{"formula": "Ca4GeP4", "sg": "P42/nmc", "case": "conduction electrons", "xc": "r2SCAN + spin-orbit coupling", "remark": "The undoped crystal's own electrons and holes change the coefficient by 10 μV/K or more up to 10¹⁸ per cm³ at 600 K and up to 10¹⁹ at 900 K, and the second set's often at heavier doping and lower temperature too. Those values hang on the gap, and on giving electrons and holes the same relaxation time. r2SCAN usually makes a gap too narrow. HSE06 gives these bands a gap of 0.79 eV", "largest ratio of power factor to scattering time at 300 K [×10¹⁰ W/(m K² s)]": 3.2, "largest ratio of power factor to scattering time at 600 K [×10¹⁰ W/(m K² s)]": 8.7, "largest ratio of power factor to scattering time at 900 K [×10¹⁰ W/(m K² s)]": 15}